{"compound": "MgInBr2Cl", "space_group": "P4/mmm", "system": "+2% strain applied along the [110] axis", "method": "PBEsol", "remark": "without LO-TO splitting", "top zone-centre optical mode [cm-1]": 348}
{"compound": "MgAg2GeS4", "space_group": "I-4", "method": "PBEsol", "remark": "without LO-TO splitting", "top zone-centre optical mode [cm-1]": 368}
{"compound": "ordered Ga0.75Al0.25N", "space_group": "P-43m", "system": "+1.6% strain applied along the [001] axis", "method": "r2SCAN", "crystallographic density Dx [g/cm³]": 5.401, "average nearest-neighbor distance [Å]": 1.917, "shortest N–X distance (X in the first shell) [Å]": 1.895, "d_max from N to its first coordination shell [Å]": 1.955, "mean transverse strain ε_trans [%]": -0.557}
{"compound": "CuGa5Te8", "space_group": "P-42m", "method": "r2SCAN+rVV10", "remark": "doubtful: it includes the strain energy of another functional's geometry", "formation enthalpy [eV/atom]": -0.36}
{"compound": "NiPd3Co4", "space_group": "C222", "method": "r2SCAN", "frequency of the lowest Γ-point optical mode (negative values denote imaginary frequencies) [cm-1]": 71.66}
{"compound": "Ba2As", "space_group": "I4/mmm", "method": "LDA", "N(E) within ~0.2 eV of EF [states/eV per atom]": 0.577}
{"compound": "Cd5S2Se2Te", "space_group": "R3m", "method": "HISS", "calculated direct gap Eg,dir [eV]": 1.107, "directionally averaged hole effective mass (harmonic mean) [m₀]": 0.346}
{"compound": "Ba2CoAgN", "space_group": "P4/mmm", "method": "r2SCAN", "lattice parameter a [Å]": 5.793, "lattice parameter c [Å]": 3.530, "crystallographic density Dx [g/cm³]": 6.384, "average nearest-neighbor distance [Å]": 2.543, "average distance between N and its 2 nearest neighbours [Å]": 1.765}
{"compound": "BeO", "space_group": "Pm-3n", "system": "P = 10 GPa", "method": "r2SCAN", "lattice parameter a [Å]": 4.570, "crystallographic density Dx [g/cm³]": 2.611, "average nearest-neighbor distance [Å]": 1.616, "shortest O–X distance (X in the first shell) [Å]": 1.616, "d_max from O to its first coordination shell [Å]": 1.616, "dilatation ΔV/V [%]": -5.014, "measured": "BeO (P63mc) at ambient pressure: density 3.03 g/cm³ (293 K)"}
{"compound": "Ag3TaSSe3", "space_group": "R3m", "method": "HSE06", "calculated energy gap [eV]": 2.47}
{"compound": "Rb2Sb2SSe3", "space_group": "P1", "method": "PBEsol", "effective mass of electrons [m₀]": 0.48}
{"compound": "VPd7", "space_group": "I4/mmm", "method": "PBEsol", "frequency of the lowest Γ-point optical mode (negative values denote imaginary frequencies) [cm-1]": 110.2}
{"compound": "ordered MgSe0.2Te0.8", "space_group": "I-4m2", "method": "PBEsol", "frequency of the lowest Γ-point optical mode (negative values denote imaginary frequencies) [cm-1]": 36.87, "average high-frequency dielectric constant": 5.491, "polarization-averaged long-wavelength refractive index": 2.343, "ne − no": 0.001}
{"compound": "KRb3BeP2", "space_group": "R3m", "method": "r2SCAN+D3(BJ)-ATM", "average high-frequency dielectric constant": 4.045, "polarization-averaged long-wavelength refractive index": 2.011}
{"compound": "Sr2ZnO3", "space_group": "Immm", "method": "MGGAC", "remark": "doubtful", "directionally averaged hole effective mass (harmonic mean) [m₀]": 1.075}
{"compound": "Ta3Ge5As", "space_group": "C2", "method": "r2SCAN", "N(E) within ~0.4 eV of EF [states/eV per atom]": 0.315, "isotropic shear modulus μ (Hill approximation) [GPa]": 112.6, "Hill Young's modulus EH [GPa]": 273.6, "highest phonon frequency at q = 0 for the cell used in the calculation [cm-1]": 253.6, "mixing enthalpy with respect to P6222 TaGe2 and P6222 TaAs2 [meV per atom]": -5.857, "Voigt-Reuss-Hill Poisson ratio ν_VRH": 0.215}